Co2Si(001) on top of SrO(100) by r2SCAN+rVV10 => minimum distance across the interface d_min 1.77 Å, interface dipole potential 3.40 eV
KMgF3(100) on top of SrS2(100), coincidence cell 2 by r2SCAN+rVV10 => work of separation W_sep 0.665 J/m², minimum distance across the interface d_min 2.46 Å, interface dipole potential -1.34 eV